r2SCAN meta-GGA gives Li$_3$Tl$_2$I$_5$ in C2/m a band gap E$_g$ neglecting spin-orbit coupling (r2SCAN) of 3.34 eV.

r2SCAN+rVV10 predicts that Y2AgSb4 in P-4m2 has a ρλ figure of merit along the worst transport axis of 40.8 ×10⁻¹⁶ Ω m².

r2SCAN+rVV10 predicts that TeSe2 in C2 has a ratio of bulk modulus to shear modulus of 1.65, a longitudinal sound velocity v$_L$ of 2.70 km s⁻¹, a sound velocity v$_T$ (shear mode) of 1.56 km s⁻¹, a mean sound speed of 1.73 km s⁻¹, a characteristic Debye temperature Θ of 168 K and a κ$_{min}$ of 0.34 W/(m·K).

r2SCAN meta-GGA gives TaNb2In in P4/mmm an interband ε$_2$ at 3 eV of 17 and an interband ε$_2$ at 5 eV of 9.4.

r2SCAN meta-GGA gives MoFe$_2$B$_4$ in Immm a CIE 1976 lightness of 78, a CIELAB a* of 0.00, a b* coordinate in CIELAB colour space of 2 and a C* value in CIELAB color space of 2.

r2SCAN meta-GGA gives WMo$_3$ in Pm$\bar{3}$n an elastic constant C$_{11}$ of 536 GPa, an elastic constant C$_{12}$ of 150 GPa and an elastic constant C$_{44}$ of 78.7 GPa.

r2SCAN meta-GGA gives Pd$_3$Au$_2$ in P2$_1$/m a Pd 4d contribution to N(E$_F$) in states per eV per Pd atom of 1.53 and an Au 5d contribution to N(E$_F$) in states per eV per Au atom of 0.34.

r2SCAN+SOC predicts that Hf2CrAl3 in P63/mmc has a MAE density of 4.15 MJ/m³, a magnetocrystalline anisotropy energy of 2.7 meV per magnetic atom, a μ₀H_K of 40 T, a magnetic hardness parameter κ of 8.69, an upper limit of the energy product of 14 kJ/m³ and a μ₀M_spin of 0.26 T.

r2SCAN+rVV10 predicts that C14H11NO2 in P-1 has a shortest C–H distance of 1.08 Å, a shortest C–O distance of 1.22 Å, a shortest C–N distance of 1.33 Å and a closest C–C contact distance of 1.38 Å.

r2SCAN+SOC predicts that Sr2OsN4 in P21/m has a r2SCAN+SOC band gap of 2.07 eV.

r2SCAN+U predicts that BaNi$_4$O$_8$ in R$\bar{3}$m has a basal-plane hole effective mass of 2.8 m₀ and a hole effective mass along c of 22 m₀.

r2SCAN meta-GGA gives La$_4$Ge$_2$Te in I$\bar{4}$2d a N(E$_F$) including spin-orbit coupling of 0.83 per eV per atom.